the aqueous cleavage of the Si-Si bond of SiH2(OH)-SiF3 (a cluster model of silicon) by OH⁻, 3 further explicit waters, etchant at 1 mol/L, associative path; ωB97M-V/SMD//B3LYP-D4 (remark: this method missed its lab check); gas-phase electronic part of the Gibbs energy barrier at 25 °C 71.7 kJ/mol; continuum solvation part of the Gibbs energy barrier at 25 °C -10.8 kJ/mol; zero-point part of the Gibbs energy barrier at 25 °C -10.5 kJ/mol; thermal enthalpy part of the Gibbs energy barrier at 25 °C -2.1 kJ/mol; entropic (-TΔS) part of the Gibbs energy barrier at 25 °C 3.9 kJ/mol
rupture of the Ge–H bond in GeH(GeH₃)₂-H (a cluster representing germanium) on reaction with NH₂O⁻ in aqueous medium, 1 M etchant, +3 explicit H2O, direct reaction, no adduct formed; ωB97M-V/SMD//B3LYP-D4 (remark: this method missed its lab check; ωB97M-V's barriers for Ge and SiGe are far above those from measured etch rates); gas-phase electronic part of the Gibbs energy barrier at 25 °C 36.8 kJ/mol; continuum solvation part of the Gibbs energy barrier at 25 °C 44.0 kJ/mol; zero-point part of the Gibbs energy barrier at 25 °C -6.7 kJ/mol; thermal enthalpy part of the Gibbs energy barrier at 25 °C 2.6 kJ/mol; entropic (-TΔS) part of the Gibbs energy barrier at 25 °C 49.2 kJ/mol
the aqueous cleavage of the B-N bond of B(OH)2-NHB(NH2)2 (a cluster model of boron nitride) by H3PO4, 3 further explicit waters, etchant at 1 mol/L, associative path; ωB97M-V/SMD//B3LYP-D4 (remark: this method missed its lab check); gas-phase electronic part of the Gibbs energy barrier at 25 °C -71.3 kJ/mol; continuum solvation part of the Gibbs energy barrier at 25 °C 29.4 kJ/mol; zero-point part of the Gibbs energy barrier at 25 °C 17.3 kJ/mol; thermal enthalpy part of the Gibbs energy barrier at 25 °C -5.4 kJ/mol; entropic (-TΔS) part of the Gibbs energy barrier at 25 °C 67.0 kJ/mol
ring opening of SiH₂(SiH₂)₃ (an amorphous Si cluster model) by OH⁻ in aqueous solution at the Si-Si bond of SiH₂-SiH₂, 1 M etchant, +3 explicit H2O, direct reaction, no adduct formed; ωB97M-V/SMD//B3LYP-D4 (remark: this method missed its lab check); gas-phase electronic part of the Gibbs energy barrier at 25 °C -60.5 kJ/mol; continuum solvation part of the Gibbs energy barrier at 25 °C 51.8 kJ/mol; zero-point part of the Gibbs energy barrier at 25 °C 8.0 kJ/mol; thermal enthalpy part of the Gibbs energy barrier at 25 °C -1.2 kJ/mol; entropic (-TΔS) part of the Gibbs energy barrier at 25 °C 54.6 kJ/mol
attack of F⁻(aq) that cleaves the Ga–O linkage in Ga(OH)₂(H₂O)–OSi(OH)₃ (a molecular model of gallium silicate), microsolvated by 3 extra waters, 1 mol/L etchant, metal binds the entering ligand first; ωB97M-V/SMD//B3LYP-D4 (remark: this method missed its lab check; the metal has fewer neighbors than in many solids, so may react far more easily than its film; the metal may hold too few waters; ωB97M-V's barriers on metals are below measured ones; forms with a further bridge, which can be much lower, were left out); gas-phase electronic part of the Gibbs energy barrier at 25 °C 51.0 kJ/mol; continuum solvation part of the Gibbs energy barrier at 25 °C 6.6 kJ/mol; zero-point part of the Gibbs energy barrier at 25 °C -7.9 kJ/mol; thermal enthalpy part of the Gibbs energy barrier at 25 °C -4.9 kJ/mol; entropic (-TΔS) part of the Gibbs energy barrier at 25 °C 10.5 kJ/mol
the aqueous cleavage of the Si-Cl bond of Si(SiH3)3-Cl (a cluster model of silicon after a halogen's etch) by NH3, 3 further explicit waters, etchant at 1 mol/L, associative path; ωB97M-V/SMD//B3LYP-D4 (remark: this method missed its lab check; rough, as its top isn't a saddle); gas-phase electronic part of the Gibbs energy barrier at 25 °C 165.7 kJ/mol; continuum solvation part of the Gibbs energy barrier at 25 °C -185.4 kJ/mol; zero-point part of the Gibbs energy barrier at 25 °C 12.2 kJ/mol; thermal enthalpy part of the Gibbs energy barrier at 25 °C -1.4 kJ/mol; entropic (-TΔS) part of the Gibbs energy barrier at 25 °C 55.6 kJ/mol
Si nitride Si-N bond cleavage by H₂PO₄⁻ (Si(NHSiH₃)₃-NH₂ cluster, aqueous phase), associative attack at 1 molar etchant, with 3 more water molecules included explicitly; ωB97M-V/SMD//B3LYP-D4 (remark: this method missed its lab check; ωB97M-V's Si-N barriers are far below those from measured etch rates); gas-phase electronic part of the Gibbs energy barrier at 25 °C -109.5 kJ/mol; continuum solvation part of the Gibbs energy barrier at 25 °C 70.4 kJ/mol; zero-point part of the Gibbs energy barrier at 25 °C 17.7 kJ/mol; thermal enthalpy part of the Gibbs energy barrier at 25 °C -1.9 kJ/mol; entropic (-TΔS) part of the Gibbs energy barrier at 25 °C 60.2 kJ/mol
water-induced Ge–O bond scission in the SiGe-oxide model cluster GeF₃-OSiH₃ in aqueous media, 3 additional explicit water molecules, pure water, associative mechanism; ωB97M-V/SMD//B3LYP-D4 (remark: this method missed its lab check); gas-phase electronic part of the Gibbs energy barrier at 25 °C -18.1 kJ/mol; continuum solvation part of the Gibbs energy barrier at 25 °C 66.8 kJ/mol; zero-point part of the Gibbs energy barrier at 25 °C -1.2 kJ/mol; thermal enthalpy part of the Gibbs energy barrier at 25 °C -1.0 kJ/mol; entropic (-TΔS) part of the Gibbs energy barrier at 25 °C 1.3 kJ/mol